First-principles data

With DFT-r2SCAN, we obtain for CoPt in P4/nmm a states at the Fermi level of 0.84 per eV per atom.
With DFT-r2SCAN, we obtain for Rh2Sc3Si3 in Cmcm a colour CIELAB (L*) of 73, a colour CIELAB (a*) of 4, a colour CIELAB (b*) of -1 and a colour CIELAB (C*) of 4.
Calculations on Cr6SrGe6 in Amm2 with DFT-r2SCAN yield an elastic constant (C11) of 240 GPa, an elastic constant (C12) of 30.0 GPa, an elastic constant (C13) of 44.0 GPa, an elastic constant (C22) of 142 GPa, an elastic constant (C23) of 33.9 GPa and an elastic constant (C33) of 145 GPa.
With r²SCAN+rVV10, we obtain for Ba2CaSb2 in P21/c an elastic constant (C11) of 45.3 GPa, an elastic constant (C12) of 23.9 GPa, an elastic constant (C13) of 15.0 GPa, an elastic constant (C22) of 39.3 GPa, an elastic constant (C23) of 21.7 GPa and an elastic constant (C33) of 51.7 GPa.
Calculations on GaAg2BaGe in P4/nmm with DFT-r2SCAN yield a states at the Fermi level of 0.50 per eV per atom.
With GW (G0W0@r²SCAN), we obtain for 8H-SiC a theoretical least direct gap of 4.21 eV, a quasiparticle weight at valence top of 0.80 and a quasiparticle weight at conduction bottom of 0.83. In the lab, SiC (3C, F-43m) shows a smallest direct gap of 5.8 eV (X5v-X1c critical point transition, assigned with band calculation, reflectivity).
Calculations on V2S3 in C2/c with DFT-r2SCAN yield a formation energy of -1.2 eV/atom.
With DFT-r2SCAN, we obtain for InIrRuY2 in Imm2 a states at the Fermi level of 0.49 per eV per atom.
Calculations on AlSrSb in Pnma with r²SCAN+rVV10 yield a volume of 30 Å³/atom.
Calculations on GaCo3Mn2 in P-3m1 with DFT-r2SCAN yield an elastic constant (C11) of 347 GPa, an elastic constant (C12) of 107 GPa, an elastic constant (C13) of 76.4 GPa, an elastic constant (C33) of 375 GPa, an elastic constant (C44) of 95.0 GPa and an elastic constant (C14) of 41.0 GPa.
Calculations on MoV5 in P-3m1 with DFT-r2SCAN yield a nearest neighbours (V–V) of 2.58 Å and a nearest neighbours (V–Mo) of 2.59 Å.
With DFT-r2SCAN, we obtain for CrMn3Na3Se8 in R-3m a site moments (Mn) of 3.80 μB and a site moments (Cr) of 2.90 μB.
Calculations on Au6CuSr2Si in R-3m with DFT-r2SCAN yield a resistivity times mean free path along worst axis of 25.4 ×10⁻¹⁶ Ω m².
Calculations on Au2Pd9Zr in P4/mmm with DFT-r2SCAN yield a plasma frequency of 4.02 eV, a rms Fermi velocity of 3.70 ×10⁵ m/s, a resistivity times mean free path of 14.2 ×10⁻¹⁶ Ω m², a lowest plasma frequency of 3.83 eV, a highest plasma frequency of 4.11 eV and a resistivity times mean free path along best axis of 13.1 ×10⁻¹⁶ Ω m².
With r²SCAN+rVV10, we obtain for Ba2NaO in Cmme an electrons per atom (filled shells, Ba 5p) of 5.9, a band centre from the Fermi level (filled shells, Ba 5p) of -14.06 eV, an electrons per atom (filled shells, O 2p) of 5.2 and a band centre from the Fermi level (filled shells, O 2p) of -3.81 eV.
With DFT-r2SCAN, we obtain for Au2Pt in R-3m a mean Bader basin volume (Pt) of 16.7 Å³ and a mean Bader basin volume (Au) of 16.7 Å³.
Calculations on W3MnB4 in Pmm2 with DFT-r2SCAN yield a magnetic moment of 0.3 μB/atom.
Calculations on IrNiHf in P6_3/mmc with DFT-r2SCAN yield a nearest neighbours (Hf–Ni) of 2.50 Å and a nearest neighbours (Ir–Ir) of 2.72 Å.
Calculations on Cu6Zn5Ga in Cmmm with DFT-r2SCAN yield an interband ε2 (3 eV) of 14 and an interband ε2 (5 eV) of 5.4.
Calculations on Mo6YbS8 in R-3 with DFT-r2SCAN yield a mean Bader charge (Yb) of 1.76 e, a mean Bader charge (Mo) of 1.00 e and a mean Bader charge (S) of -0.97 e.
Calculations on CuCm3SnS7 in P6_3 with DFT-r2SCAN yield a net moment of 7 μB per formula unit and a magnetisation of 0.31 T.
Calculations on Ga2TeS4 in I4/m with DFT-HSE06 yield a theoretical least direct gap of 3.03 eV, a theoretical band gap with spin-orbit coupling of 2.60 eV and a theoretical least direct gap with spin-orbit coupling of 2.91 eV.
Calculations on Sc5Si2Te2 in Cmce with DFT-r2SCAN yield a site moments (Si) of -0.03 μB.
Calculations on Tl6MnI8 in P-31m with r²SCAN+U+rVV10 yield an electrons per atom (filled shells, Tl 6s) of 1.9, a band centre from the valence band top (filled shells, Tl 6s) of -4.06 eV, an electrons per atom (filled shells, Tl 6p) of 1.0, an electrons per atom (filled shells, Mn 3d) of 5.3, a band centre from the valence band top (filled shells, Mn 3d) of -3.89 eV and an electrons per atom (filled shells, I 5p) of 5.3.
Calculations on CrAl3Mg2S8 in R-3m with DFT-r2SCAN yield a quadrupole coupling size (Al) of 1.11 MHz, a highest NQR line (Al) of 0.332 MHz, a field gradient Vzz (Cr) of -0.61 ×10²¹ V/m², a field gradient's asymmetry (Cr) of 0.00, a quadrupole coupling size (Cr) of 2.22 MHz and a highest NQR line (Cr) of 1.11 MHz.
Calculations on Co2SrF6 in P-31m with r²SCAN+U yield an effective density of valence states at 300 K of 1.5e+21 per cm³, a distance to the next valence band of its spin of 0.00 eV and a distance to the valence top of the other spin of 0.69 eV.
With r²SCAN+rVV10, we obtain for Ba3AgI2 in C2/m a theoretical band gap of 0.0 eV.
Calculations on EuOF in R-3m with DFT-HSE06 yield a theoretical band gap of 3.3 eV.
Calculations on C6H3N3O9 in P21 with r²SCAN+rVV10 yield a distance to the next valence band of 0.08 eV.
With DFT-r2SCAN, we obtain for olivine-type TbNaGeO4 a bulk modulus of 96 GPa.
Calculations on EuCl3O12 in P6_3/m with r²SCAN shifted to the HSE06 gap yield a refractive index at long wavelengths of 1.80, an electronic permittivity of 3.24, a refractive index at 589 nm of 2.55, a birefringence at long wavelengths of 0.124, a birefringence at 589 nm of 0.992 and an onset of direct absorption at 1 per μm of 2.09 eV.
Calculations on CrCa2N3 in P-1 with DFT-r2SCAN yield a bulk over shear modulus of 2.01, a longitudinal sound speed of 7.16 km/s, a transverse sound speed of 3.91 km/s, a mean sound speed of 4.36 km/s, a Debye temperature of 545 K and a minimum lattice thermal conductivity of 1.5 W/(m K).